Simulation summary

compound, case, method, remark, result
hcp Ru(101̄0) surface with a single C adatom per surface supercell, "termination with d₁₂ = 0.78 Å as cut, surface area per cell 92 Å²", PBEsol + Boltzmann transport, the same calculation in r2SCAN missed its lab check, "diffuseness 1 - p of electron scattering (share of drift momentum lost, 0 if specular) 0.693; added resistivity times thickness per surface of a thick film (averaged over current directions) 4.70 μΩ cm nm; added resistivity times thickness per surface of a thick film (current along [1-210]) 5.82 μΩ cm nm; added resistivity times thickness per surface of a thick film (current along [0001]) 3.57 μΩ cm nm; diffuse-scattering cross-section per defect 22.9 Å²; rise in resistivity times thickness over the clean surface's, scaled to one defect per nm² 1.56 μΩ cm nm"
"rough Ir(111) (fcc, 0.75 ML self-adatoms, random lattice sites)", "2-sample average, 102 Å² lateral cell", PBEsol + Boltzmann transport, the same calculation in r2SCAN missed its lab check, "diffuseness 1 - p of electron scattering (share of drift momentum lost, 0 if specular) 0.833; added resistivity times thickness per surface of a thick film 4.89 μΩ cm nm"
fcc Rh(100) with one adsorbed Rh atom per cell, surface cell area 116 Å², LAK + Boltzmann transport, the same calculation in r2SCAN missed its lab check, "diffuseness 1 - p of electron scattering (share of drift momentum lost, 0 if specular) 0.600; added resistivity times thickness per surface of a thick film 3.96 μΩ cm nm; diffuse-scattering cross-section per defect 18.5 Å²; rise in resistivity times thickness over the clean surface's, scaled to one defect per nm² 1.22 μΩ cm nm"
bcc Mo(211) surface with one Ru adatom per surface cell, surface cell area 146 Å², LAK + Boltzmann transport, the same calculation in r2SCAN missed its lab check, "diffuseness 1 - p of electron scattering (share of drift momentum lost, 0 if specular) 0.566; added resistivity times thickness per surface of a thick film (averaged over current directions) 6.72 μΩ cm nm; added resistivity times thickness per surface of a thick film (current along [1-1-1]) 6.17 μΩ cm nm; added resistivity times thickness per surface of a thick film (current along [01-1]) 7.26 μΩ cm nm; diffuse-scattering cross-section per defect 29.5 Å²; rise in resistivity times thickness over the clean surface's, scaled to one defect per nm² 3.50 μΩ cm nm"
fcc Cu(111) with an ordered adlayer of one O atom per primitive surface cell, primitive surface cell, r2SCAN + Boltzmann transport, this method missed its lab check; the layer's order was imposed; the layer has no moiré or disorder to scatter from, "diffuseness 1 - p of electron scattering (share of drift momentum lost, 0 if specular) 0.198; added resistivity times thickness per surface of a thick film 2.31 μΩ cm nm"
"C54 TiSi2(001) with a flat, clean surface", "primitive surface cell, with a the shortest axis and c the longest", r2SCAN + Boltzmann transport, this method missed its lab check on pure metals; the bare face reconstructs in a wider cell, "diffuseness 1 - p of electron scattering (share of drift momentum lost, 0 if specular) 0.093; added resistivity times thickness per surface of a thick film (averaged over current directions) 1.52 μΩ cm nm; added resistivity times thickness per surface of a thick film (current along [100]) 1.04 μΩ cm nm; added resistivity times thickness per surface of a thick film (current along [010]) 2.00 μΩ cm nm; diffuseness 1 - p of electron scattering (share of drift momentum lost, 0 if specular) (before relaxation) 0.080; added resistivity times thickness per surface of a thick film (if it were fully diffuse) 16.43 μΩ cm nm"
CsCl-type NiAl(110) roughened by a two-layer-high mound of about one monolayer of its own atoms, surface cell area 93 Å², r2SCAN + Boltzmann transport, this method missed its lab check on pure metals, "diffuseness 1 - p of electron scattering (share of drift momentum lost, 0 if specular) 0.890; added resistivity times thickness per surface of a thick film (averaged over current directions) 12.32 μΩ cm nm; added resistivity times thickness per surface of a thick film (current along [001]) 8.55 μΩ cm nm; added resistivity times thickness per surface of a thick film (current along [1-10]) 16.11 μΩ cm nm"